DFT results

formula	symmetry	system	theory	remark	result
Si on Ru's site in a stack of amorphous HfO2 between Ru(0001) electrodes	-	in the electrode's outer plane at interface 1, at a site bonded to 1 Hf + 9 Ru, 10.5×10¹³ per cm²	DFT-PBEsol	one site in one model	atoms-in-molecules (AIM) net charge on the silicon atom 0.14 e
α-aluminum oxide	R-3c, rhombohedral	magnesium substituting for aluminum, charge +1, spin 1, about C1 symmetry, nucleus: O with 4 Al at 1.87 to 2.02 Å, 2.48 Å from the atom with the most spin	DD-PBE0 on HSE06 geometries	-	¹⁷O hyperfine coupling (Axx + Ayy + Azz)/3 -9.95 MHz; oxygen-17 anisotropic hyperfine constant b, defined by A∥ = a + 2b -10.8 MHz; ¹⁷O NQCC -1.00 MHz; net spin within the atom's Voronoi cell 0.121 electrons
solid Ni(C6H9O2)2 (C6H9O2 has SMILES CC(=O)C(C)=C(C)[O-])	-	crystalline molecular solid, P-1 symmetry, primitive-cell Z = 1	PBE0-D4//rev-vdW-DF2	the same calculation in rev-vdW-DF2 missed its lab check on differences between like compounds; melting and decomposition are ignored; this method overstates metal-organics' vapor pressures, on average over tenfold; a free molecule has an imaginary mode	log10 of the vapor pressure in Pa at 25 °C -4.3; log10 of the vapor pressure in Pa at 125 °C 1.1; log10 of the vapor pressure in Pa at 175 °C 2.9; log10 of the vapor pressure in Pa at 225 °C 4.3; T_sub at a vapor pressure of 1 Torr 424 K
gas-phase reaction P(NMe2)3 + H2O → P(NMe2)2(OH) + HNMe2	-	-	ωB97M-V//PBE0-D3(BJ)	not checked against measurements	ΔH_298K for the reaction -18.6 kJ mol⁻¹; free energy change ΔG for the reaction at 298 K, 1 bar -27 kJ mol⁻¹; free energy change ΔG for the reaction at 500 K, 1 bar -34 kJ mol⁻¹; free energy change ΔG for the reaction at 700 K, 1 bar -41 kJ mol⁻¹
low-density amorphous InGaZnO4 (4.75 g/cm³)	-	O atom (neighbours Ga at 1.82 Å (which has 4 O), In at 2.13 Å (5 O), In at 2.22 Å (5 O)), quenched sample no. 2, free of defects, convolved with a 1 eV broadening function, energies calibrated on the observed peak of ZnO	r2SCAN with a full core hole	not checked against measurements; a learned potential made the glass	oxygen K-edge photoabsorption cross section at peak 1 of 3 1.05 Mb; cross section at the 2nd of 3 maxima in the O K-edge NEXAFS 0.84 Mb; O K-edge absorption cross section at the 3rd of 3 peaks 0.41 Mb
body-centered cubic tungsten	-	substitutional iron atom	RPBE	the same calculation in PBEsol missed its lab check	relaxation volume -3.3 Å³; biaxial strain coefficient of the formation energy, (110) plane, tensile strain positive 70 meV/%; strain coefficient of the formation energy for uniaxial stress along [100], tension positive 27 meV/%
amorphous Si3N4 with surface densities of 4.3 NH2 and 4.3 NH per nm²	-	reaction N-H* + HfCp(NMe2)3 → N-Hf(C5H5)(NMe2)2* + HNMe2 (HfCp(NMe2)3 = (cyclopentadienyl)tris(dimethylamido)hafnium) at a full inhibitor layer of benzotriazole (bound by benzotriazole + NH2* → C6H4N3* + NH3; 3.4 per nm²), 1.16 nm² supercell	r2SCAN+rVV10	not checked against measurements; from a constrained structure, not a true saddle; its edge-sharing tetrahedra may be unusually reactive; one patch of a glass that a learned potential made; the slab has a lower form	apparent activation energy relative to the separated reactants 4.76 eV; activation barrier from the adsorbed state 5.51 eV; transition-state destabilization by the inhibitor (positive if raised), inhibited minus uninhibited surface at their respective best sites 5.24 eV
H3PO4-assisted hydrolysis of the Si–N bond of SiH-NH at a corner of the Si4(NH)6 cage (silicon nitride cluster model, other corners H-terminated) in aqueous solution	-	1 M etchant, 3 more waters treated explicitly, associative channel	ωB97M-V/SMD//B3LYP-D4	this method missed its lab check; no saddle was found, so a constrained structure stands in for it	Gibbs free energy change at 25 °C from the separated reactants to transition state 1 (Si-O bond-forming step) 12.1 kJ mol⁻¹
neutral Ag atom interacting with a neutral Pt atom in vacuum	-	classical trajectories on the repulsive branch of the lowest potential curve found, at the stated c.m. energy	scalar-relativistic ωB97M-V	not checked against measurements	MTCS at 100 eV 5.44 Å²; MTCS at 300 eV 3.57 Å²; MTCS at 1000 eV 2.08 Å²; MTCS at 3000 eV 1.18 Å²
elementary step AlBrCl2* → AlCl2* + Br* at the Al/Sc-terminated (111) surface of Al3Sc	-	-	rev-vdW-DF2	-	aluminum-bromine distance in the activated complex (bond being broken) 3.35 Å; absolute value of the transition-state imaginary frequency, frozen slab 45 1/cm; Q_ads^TS (Bader, net) -1.29 e; ZPE correction to the forward barrier -0.01 eV
silicon-I	-	aluminum–gallium complex (Al_Si–Ga_Si), charge -1, spin 1/2, about C3v symmetry, nucleus: Si with 3 Si at 2.34 to 2.36 Å and 1 Ga at 2.37 Å, 2.37 Å from the atom with the most spin, mean of 3 alike	PBEsol on HSE06 geometries	the isotropic part lacks core polarization	²⁹Si Fermi contact term -2.81 MHz; ²⁹Si anisotropic hyperfine parameter b (with A∥ = a + 2b) -3.00 MHz
AlCl3 adsorbed on fluorinated wurtzite ZnO(0001), with 5.6 bridging F per nm²	-	molecular adsorption, coverage 0.92 nm⁻²	r2SCAN+rVV10	partly dissociated, with a bond stretched by over 18%; the slab has an unscreened polarization field; at best metastable, as a reacted form is lower in r2SCAN+rVV10; a bond of the surface opens	adsorption-induced deformation energy of the surface 2.61 eV; adsorbate preparation energy 2.55 eV; ΔE_int of the deformed adsorbate and slab -8.84 eV; Ec^nl contribution to E_ads -0.35 eV; ΔZPE_ads 0.04 eV; highest adsorbate harmonic frequency 699 1/cm
3C-silicon carbide	F-43m, cubic	nitrogen–vacancy complex (N_C–v_C), in the most stable geometry along its diffusion pathway	DFT-PBEsol	a rival form or path lies close; not checked against measurements	relaxation volume at charge +1, Fermi level at the top of the valence band -5.1 Å³; V_rel (q = +1, EF = CBM) -5.7 Å³
P at the Σ5 (210)[001] symmetric tilt grain boundary of Rh (fcc)	-	1.24 solutes per nm² of boundary	DFT-PBEsol	the same calculation in r2SCAN missed its lab check	most negative segregation energy among the sites, from the most stable site in bulk Rh (negative = attractive) -1.90 eV
LuCuSn	P63/mmc	r2SCAN structure	DFT (r2SCAN)	-	resistivity–mean free path product for transport along a, constant-λ approximation 20.0 ×10⁻¹⁶ Ω m²; ρλ along the c axis at constant λ 34.4 ×10⁻¹⁶ Ω m²; product of bulk resistivity and electron mean free path ρ0λ (constant λ, conductivity averaged over directions) 23.3 ×10⁻¹⁶ Ω m²
ligand redistribution Ni(CH2CHCH2)2(g) + Si2H6(g) → NiH(CH2CHCH2)(g) + CH2CHCH2SiH2SiH3(g)	-	-	PW6B95-D3(BJ)//ωB97X-D3(BJ)	not checked against measurements	298 K reaction enthalpy 142.5 kJ mol⁻¹
hydroxylated β-Ga2O3(010) surface with 5.8 terminal and 5.8 bridging OH groups per nm²	-	N atom (in C9H24HfN3; bonded to 2 C and Hf; one of 3 alike) of the adsorbed product of the step O-H* + Hf(NEtMe)4 → O-Hf(NEtMe)3* + HNEtMe, adsorbate coverage of 0.73 per nm²	HSE06 ΔSCF on r2SCAN+rVV10 geometries	its lab check passed, but had no case like this; the product may have lower forms	N 1s core ionization energy (relative to the vacuum level of the surface with no adsorbate, calibrated using one experimental peak) 401.81 eV
Si0.5Ge0.5(100)-(2×1):Cl surface (one Cl on each dimer atom) with 3.3 O per nm² then adsorbed	-	1.23 nm² surface cell	r2SCAN+rVV10	a rebuilt layer, which a real surface needn't reach; one random arrangement of the alloy; this method missed its lab check on level shifts	VBM of the upper half of the slab vs. vacuum -6.29 eV; conduction band minimum of the slab's upper half relative to vacuum -4.84 eV
amorphous indium gallium zinc oxide with an atomic ratio of In:Ga:Zn = 3:1:2	-	O atom (bonded to 2 In and 1 Zn; 3.54 Å from the defect) at an O vacancy (charge 0; the missing O was bonded to 2 In and 2 Zn; nearest metals Zn at 1.7 Å, In at 2.0 Å, Zn at 2.3 Å, In at 2.5 Å and In at 3.2 Å)	DFT (r2SCAN)	such values missed their lab check; a learned potential made the glass; it may ionize in a larger cell	¹⁷O QCC (C_Q) 3.42 MHz; quadrupole asymmetry parameter η 0.55
single Cu adatom on clean InAs(110)	-	-	r2SCAN+rVV10	the adatom is metastable, as it's lower once it enters or rearranges the surface	d_min(adatom–As) at the lowest-energy adsorption site 2.38 Å; height h at the preferred adsorption site, above the top atom of the clean surface -0.28 Å; net atomic charge from Bader analysis at the most stable site 0.10 e; Hirshfeld spin moment (absolute value) of the adsorbed atom at its global-minimum adsorption site 0.20 μB
reaction Ti(N(CH3)2)3Cp(g) + 2 SiH4(g) → TiSi2(s) + 3 CH3NCH2(g) + 5/2 C2H4(g) + 3 H2(g)	-	-	ωB97M-V with measured sublimation enthalpies and rev-vdW-DF2's formation energy of the solid	this method missed its lab check	reaction enthalpy ΔH at T = 298 K 2.76 eV
O–H bond scission on electron attachment to gas-phase OH giving O⁻ and neutral H	-	-	B2GP-PLYP-D3(BJ)//ωB97X-D3(BJ)	not checked against measurements	0 K thermochemical threshold energy 2.89 eV
gas-phase dissociative electron attachment e⁻ + AsCl2(NEt2) → AsCl(NEt2) + Cl⁻	-	-	B2GP-PLYP-D3(BJ)//ωB97X-D3(BJ)	not checked against measurements	0 K thermochemical threshold energy -0.24 eV
free-standing (001)-cut membrane of rutile-structured GeO2 (P42/mnm) comprising 3 cationic layers	-	bare surfaces, constrained to its original symmetry	r2SCAN+rVV10	the same calculation in HSE06 missed its lab check; keeps its phase only while its symmetry is held; the k-mesh can miss a band edge	ionisation energy from the bulk band edge (mean of both faces) 7.75 eV